{"formula": "Zr3Ga2 on CdSe(10-10)", "xc": "r2SCAN", "specific interface energy γi [J m⁻²]": -0.50}
{"formula": "a-HfO1.22N0.52/SiGe", "xc": "dielectric-dependent PBE0", "remark": "a learned potential made the glass; this method failed its lab check", "calculated insulator band gap [eV]": 4.308}